{"compound": "monoclinic LiAlB4C4", "space_group": "#14", "method": "derived from diffusion Monte Carlo on cohesion (with LDA's fixed nodes) and from the RPA on formation and cohesion (on r²SCAN's orbitals)", "RPA underestimate of E_coh [eV/atom]": 0.37}
{"compound": "orthorhombic PON", "space_group": "#24", "method": "derived from diffusion Monte Carlo on cohesion (with LDA's fixed nodes) and from the RPA on formation and cohesion (on r²SCAN's orbitals)", "RPA underestimate of E_coh [eV/atom]": 0.28}
{"compound": "rhombohedral Al4Si4C7", "space_group": "#166", "method": "derived from diffusion Monte Carlo on cohesion (with LDA's fixed nodes) and from the RPA on formation and cohesion (on r²SCAN's orbitals)", "RPA underestimate of E_coh [eV/atom]": 0.35}
{"compound": "seifertite (SiO2)", "space_group": "Pbcn", "method": "derived from diffusion Monte Carlo on cohesion (with LDA's fixed nodes) and from the RPA on formation and cohesion (on r²SCAN's orbitals)", "RPA underestimate of E_coh [eV/atom]": 0.29}
{"compound": "SiB2CS2", "space_group": "R3m", "method": "derived from diffusion Monte Carlo on cohesion (with LDA's fixed nodes) and from the RPA on formation and cohesion (on r²SCAN's orbitals)", "RPA underestimate of E_coh [eV/atom]": 0.33}
{"compound": "tetragonal BaC2", "space_group": "#139", "method": "derived from diffusion Monte Carlo on cohesion (with LDA's fixed nodes) and from the RPA on formation and cohesion (on r²SCAN's orbitals)", "RPA underestimate of E_coh [eV/atom]": 0.32}